the gas-phase reaction Zr(OMe)3(OiPr) → Zr(OH)(OMe)3 + propene by ωB97M-V//PBE0-D3(BJ) (remark: not checked against measurements) -> reaction enthalpy at 298 K 66.9 kJ/mol, Gibbs energy of reaction at 298 K and 1 bar 10 kJ/mol, Gibbs energy of reaction at 500 K and 1 bar -31 kJ/mol, Gibbs energy of reaction at 700 K and 1 bar -71 kJ/mol
gas-phase conversion of TaI₅ to Ta(SiH₃)I₄ via silylation by SiH₄ with release of HI by PW6B95-D3(BJ)//ωB97X-D3(BJ) (remark: not checked against measurements) -> reaction enthalpy at 298 K 102.4 kJ/mol
gas-phase reaction SiH3(NEt2) → SiH2 + HNEt2 by ωB97M-V//PBE0-D3(BJ) (remark: not checked against measurements) -> reaction enthalpy at 298 K 262.3 kJ/mol, Gibbs energy of reaction at 298 K and 1 bar 217 kJ/mol, Gibbs energy of reaction at 500 K and 1 bar 185 kJ/mol, Gibbs energy of reaction at 700 K and 1 bar 153 kJ/mol
gas-phase reaction Zr(NiPr2)4 → ZrH(NiPr2)3 + iPrN=CMe2 by PBE0-D3(BJ) (remark: not checked against measurements) -> reaction enthalpy at 298 K 132.6 kJ/mol, reaction entropy at 298 K and 1 bar 232 J/(mol K)